First-principles data

B4P3N [Imm2] (biaxially strained by +3% in the (010) plane) was studied in DD-RSH-CAM, where its theoretical smallest direct gap equals 1.269 eV.
stannite CuZn2InS4 [I-42m] (uniaxial [110] strain of +0.8%) was studied in TASK, where its theoretical smallest direct gap equals 1.824 eV.